SnGeSi4 [P3m1]
functional: MACE-MPA-0 (machine-learned potential)
shear modulus (Hill average): 34.91 GPa
Young's modulus (Hill average): 90.65 GPa
elastic constant C11: 122.9 GPa
elastic constant C12: 48.66 GPa
elastic constant C13: 47.69 GPa
elastic constant C33: 142.2 GPa